First-principles data

KAc$_{4}$AsTe$_{4}$ (space group R$\bar{3}$m) by r2SCAN meta-GGA => volume 38.1 Å³/atom
Mg$_{2}$OsH$_{6}$ (space group Fm$\bar{3}$m), H self-interstitial by r²SCAN, against HSE06's band edges => interstitial hydrogen's donor level below the conduction-band bottom 1.08 eV, defect's acceptor level, above the valence-band top 3.56 eV, defect's deepest level, from the nearer band edge 1.08 eV
CsLaO$_{2}$(0001) surface (space group P$\bar{3}$m1) by r2SCAN meta-GGA => semilocal ionisation energy 1.69 eV, semilocal electron affinity -0.04 eV
Hf$_{2}$IrGa$_{8}$ (space group P4/mmm), H interstitial defect by r2SCAN meta-GGA => volume that one added H atom takes up 3.8 Å³, change of the cell's net moment with one H atom added 0.00 μB
K2TaSbO6 (space group Fm-3m) by r2SCAN meta-GGA => density 6.30 g/cm³, energy above competing phases 14 meV/atom, cohesive energy 5.24 eV/atom
PtS$_{2}$ (space group P2$_{1}$/c) by HSE06 hybrid DFT => calculated least direct gap 2.55 eV
BiSbBr$_{6}$ (space group P312) by optB86b-vdW => volume 34.3 Å³/atom
Ge(111) terminated with 2/3 ML CH$_{3}$ and 1/3 ML CN under +1% strain by DFT (PBEsol) => grafting energy 0.241 eV per site
ZrO2: monoclinic ZrO2 with 1 C and 2 Y added, and 2 Zr removed, structure d07d5f by r2SCAN meta-GGA => energy from the start -1.00 eV
half-Heusler CaAuBi(100) surface by DFT (PBE) => surface energy 0.59 J/m2
LaPdAs (space group P6$_{3}$/mmc) by r2SCAN meta-GGA => formation energy -1.40 eV/atom
B8 MgTe by r²SCAN+rVV10 => net magnetic moment 0.00 μB/atom